Simulation summary

- amorphous HfO2 with 6.7 F per nm², top Hf atom (originally bonded to 5 F and 1 O) carrying 3 HCOO (the surface has 3 F fewer), 1.19 nm² cell: r²SCAN+rVV10 (remark: a state may be metastable; one patch of a glass that a learned potential made; the surface is metastable, as it has a lower form) Hf Bader charge 2.81 e, sum of the Bader charges of the ligands -2.21 e, outward shift of the Hf atom 0.07 Å, minimum Hf-surface bond length 1.94 Å, remaining back-bond count of the Hf atom to the surface 4
- HfF4(100) slab with one more HfF4 unit, added Hf atom (originally bonded to 6 F) carrying 1 NH3, periodic surface cell, 1.52 nm² in area: r²SCAN+rVV10 Hf Bader charge 2.85 e, sum of the Bader charges of the ligands 0.14 e, outward shift of the Hf atom -0.08 Å, minimum Hf-surface bond length 1.97 Å, remaining back-bond count of the Hf atom to the surface 4
- surface-fluorinated monoclinic HfO2(-111) (F coverage: 18.3 atoms/nm²), top Hf atom (originally bonded to already come out onto the surface, 6.3 Å from its site, and has 6 F) carrying 3 NMe2 (the surface has 3 F fewer), reconstructed surface, 1.31 nm² cell: r²SCAN+rVV10 (remark: the surface has many rebuilt forms, and lower ones may exist; the surface is metastable, as it has a lower form) Hf Bader charge 2.51 e, sum of the Bader charges of the ligands -1.63 e, outward shift of the Hf atom 0.10 Å, minimum Hf-surface bond length 2.27 Å, remaining back-bond count of the Hf atom to the surface 3